Computed values

Q: What does PET-OMat-S (machine-learned potential) give for HfFePtSi2 in I-4m2, tetragonal (using the HfFeNiSi2 cell parameters)?
A: The G_Hill is 108.6 GPa, the Young's modulus (Voigt–Reuss–Hill average) is 288.3 GPa, the C11 is 363.1 GPa, the C12 is 256.4 GPa, the C13 is 203.9 GPa and the C33 is 458.6 GPa.

Q: What does PET-OMat-S (machine-learned potential) give for CoCu6 in R-3, rhombohedral (remark: without LO-TO splitting)?
A: The ω_max(Γ) is 243 1/cm.

Task: estimate the DFT-r2SCAN result for NaCuSe in Cmme, orthorhombic (under biaxial strain of +1% in the (001) plane) (remark: doubtful: it relaxed to a cell whose proportions differ from the given one's by over 8%).
Answer: onset of the high-absorption region (α ≥ 10/μm) 3.227 eV, reflectance at 589 nm 17.11 %, 589 nm refractive index 2.411, imaginary part of the refractive index at 589 nm 0.000, 193 nm refractive index 1.522 and imaginary part of the refractive index at 193 nm 1.484

Task: estimate the MGGAC result for Mn2Ga2Si in P-3m1, trigonal.
Answer: total magnetic moment per atom 0.94 μB/atom

Task: estimate the r2SCAN+D3(BJ) result for AgC2S2O6F6 (silver(II) trifluoromethanesulfonate) in P-1, triclinic.
Answer: DOS near EF (about ±0.4 eV) 0.136 states/eV per atom

Task: estimate the SCAN result for GePtO4 in I41md, tetragonal.
Answer: me* 0.46 m₀

Q: What does DFT-r2SCAN give for TaWC2 in Imm2, orthorhombic?
A: The bulk elastic modulus is 349 GPa.

Task: estimate the DFT-HSE06 result for Ba2AlNbO6 in Fm-3m (-1% biaxial strain in the (111) plane) (remark: doubtful: the result may have an error that comes from the set-up or the analysis).
Answer: me* 0.95 m₀

Task: estimate the BLYP result for a 2D slab of CdBr2 (cadmium(II) bromide) (uniaxially strained in-plane by +2%, normal to a shortest lattice vector).
Answer: ionization energy 7.19 eV

Task: estimate the HSEsol result for Pb5S2I6 in C2/m.
Answer: theoretical band gap 2.35 eV
When it is measured, the optical gap is 2.0 eV (single crystal, 298 K, approximate value, reflectance).

Q: What does DFT-r2SCAN give for Sr2Nb2O7 in Cmc21 (-3% biaxial strain in the (001) plane)?
A: The strain energy is 15.33 meV per atom and the mean biaxial stress (tension positive) is -5.559 GPa.

Task: estimate the DFT-PBEsol result for Ge3Si13 in R3m.
Answer: mean atomic volume 20.5 Å³/atom

Task: estimate the r2SCAN-L result for Cd4Pd2GaAl in P-6m2, hexagonal (under biaxial strain of +1.2% in the (0001) plane).
Answer: mean atomic volume 19.1 Å³/atom

Task: estimate the r2SCAN+rVV10 result for Nb4PbC2 in R-3m, rhombohedral.
Answer: mean atomic volume 15.4 Å³/atom

Q: What does DFT-PBEsol give for Ni3Au6Sn2Bi in P3m1?
A: The formation energy is 0.03 eV/atom.

Task: estimate the rVV10 result for C10H4N2S2 in P-1, triclinic (under biaxial strain of -0.5% in the (010) plane) (remark: doubtful).
Answer: me* 2.02 m₀